initially clean Si(100)-p(2×2) (asymmetric dimers) with 3.4 HF/nm² added, recoil ejection of SiF from the surface, kick along the outward normal to the group SiF as a whole, which has 3 Si-Si bonds to the surface and whose Si lies 1.51 Å below the highest atom, 1.18 nm² cell at 0 K, one trajectory after a recoil of 8.667 eV / r2SCAN molecular dynamics / magnetic moment within the SiF's atomic spheres (at 100.3 fs) 0.00 μB / magnetic moment within the SiF's atomic spheres (at 127.3 fs) 0.21 μB / magnetic moment within the SiF's atomic spheres (at 158.8 fs) 0.27 μB
wurtzite Al₀.₇₅Sc₀.₂₅N alloyed with Y at 8.33% of the cation sites, stress-free, one quasi-random Al32Sc12Y4N48 cell / PBEsol (remark: the same calculation in r2SCAN+rVV10 missed its lab check) / electromechanical coupling kt² 20.2 %